CdAlSbTe (space group #160), temperature: 600, bands: hse06, doping: 19 by r2SCAN's bands fitted to HSE06's (with spin-orbit coupling) → bandgap of the input band structure (HSE06 with spin-orbit coupling, negative if the bands overlap) 1.52 eV
InGaSnO5 (space group #10) by r²SCAN → aa component of the lattice thermal conductivity tensor at 300 K (BTE with r2SCAN force constants) 9.36 W/(m K), lattice thermal cond. κ_latt ∥ b (T = 300 K, r2SCAN, Boltzmann eq.) 24.30 W/(m K), lattice thermal conductivity along [001] at 300 K obtained by solving the BTE with r2SCAN force constants 7.88 W/(m K), phonon mean free path at 50% cumulative lattice thermal conductivity at 300 K (BTE, r2SCAN) 92.5 nm, direction-averaged phonon thermal conductivity of the isotopically pure crystal at 300 K from the Boltzmann transport equation with r2SCAN 14.17 W/(m K), 4-phonon to total scattering rate ratio for heat-carrying modes (phonon BTE, r2SCAN, 300 K) 5.2 %
AgSb3 (space group R-3m) by r2SCAN+rVV10 → spectral bandwidth of optical hyperbolicity 0.00 eV, C* 1, L* colour parameter 92.6, color coordinate a* -1, b* color value (+ yellow, − blue) -1, lowest of the three principal plasma energies 7.57 eV
CdZn2Se3 (space group #9) by r2SCAN+rVV10 → average volume per atom 24.2 Å3/atom